Calculated properties

Calculations on DyMn6Sn6 in P6/mmm with r2SCAN yield a ΔEf of -0.19 eV atom⁻¹.